When a (11-20)-oriented V<sub>2</sub>NAs surface [P6<sub>3</sub>/mmc] (4.6 Å thick) is calculated with PET-OMat-S (machine-learned potential), the surface energy per unit area is 1.51 J/m².